the study of doping limits (r2SCAN+rVV10, against HSE06's band edges) run on CdBeSe2 (cadmium beryllium selenide) (I-42d) finished: p-type doping limit above the valence-band top = -0.43 eV, n-type doping limit below the conduction-band bottom = 0.26 eV
the study of doping limits (r2SCAN, against HSE06's band edges) run on CaNb2O6 (Pnma) finished: p-type doping limit above the valence-band top = 2.08 eV, n-type doping limit below the conduction-band bottom = -0.03 eV